Calculated properties

We ran rev-vdW-DF2//r²SCAN+rVV10 on SiMe3(NHSiMe3) adsorbed on bare monoclinic HfO2(001) (intact molecule, surface coverage 0.95 nm^-2) (remark: not checked against measurements; the surface is metastable, as it has a lower form; at best metastable, as a reacted form is lower in r2SCAN+rVV10; a bond of the surface opens) and found that its adsorption energy E_ads (negative = exothermic) is -1.16 eV.
We ran RPBE//rev-vdW-DF2 on Al(CH3CH(CH2)CH3)2(Me-amd) adsorbed on Al/Cu-terminated θ-CuAl2(101) (Me-amd: N,N'-dimethylacetamidinate) (remark: the same calculation in rev-vdW-DF2 missed its lab check) and found that its E_ads (negative if bound) is 0.32 eV and its formation energy ΔEf with respect to solid aluminum and gaseous CH4, NH3 and H2 is 11.15 eV.
When BH3 adsorbed on Mo(110) precovered with 6.2 I per nm² (1.12 nm² cell) is calculated with RPBE//rev-vdW-DF2 (remark: the same calculation in rev-vdW-DF2 missed its lab check on clean surfaces), the E_ads (negative if bound) is -1.26 eV and the weakening of adsorption relative to the clean surface (positive if weaker) is 1.18 eV.
We ran r²SCAN+rVV10//rev-vdW-DF2 on AlH(CH3)2 on Al/Co-terminated CoAl(110) with 6.6 preadsorbed CH3 per nm² (surface cell area 0.91 nm²) (remark: the same calculation in rev-vdW-DF2 missed its lab check on clean surfaces; the layer rearranges into a higher form than its reference, and a lower one may exist; the slab's lower magnetic state isn't used) and found that its E_ads (negative if bound) is -2.14 eV.
When iPrOH adsorbed on Si(100)-(2×1), with one F on each dimer atom (intact molecule, surface coverage 0.85 nm^-2) is calculated with rev-vdW-DF2//r²SCAN+rVV10 (remark: not checked against measurements), the adsorption energy E_ads (negative = exothermic) is -0.56 eV.
When SiH2Cl2 on silicon-terminated CoSi2(111) with a pre-existing 1,4-diisopropyl-1,4-diazabutadiene (iPr-DAD) coverage of 0.7 per nm² (1.49 nm² cell, iPr-dad: 1,4-diisopropyl-1,4-diazabutadiene) is calculated with rev-vdW-DF2 (remark: this method missed its lab check on clean surfaces), the E_ads (negative if bound) is -0.44 eV.
When Si2H6* on PF3-precovered Ni-terminated δ-Ni2Si(100) (cell axes ordered b < a < c, 2.9 PF3 per nm²) (surface cell area 1.05 nm²) is calculated with r²SCAN+rVV10//rev-vdW-DF2 (remark: the same calculation in rev-vdW-DF2 missed its lab check on clean surfaces; the layer rearranges into a higher form than its reference, and a lower one may exist; it may split as it lands), the E_ads (negative if bound) is -3.09 eV and the weakening of adsorption relative to the clean surface (positive if weaker) is 0.36 eV.
We ran optB88-vdW//rev-vdW-DF2 on CH3CH(CH3)CH(CH3)CH3/RuAl(110) with mixed Al/Ru termination (remark: the same calculation in rev-vdW-DF2 missed its lab check) and found that its E_ads (negative if bound) is -0.87 eV and its formation energy referenced to gas-phase CH4 and H2 is 2.31 eV.